[r2SCAN] Zn4HgS2Te3 (R3m), (0001) in-plane biaxial strain of +0.5%: out-of-plane strain ε⊥ for the (0001) orientation = -0.324 %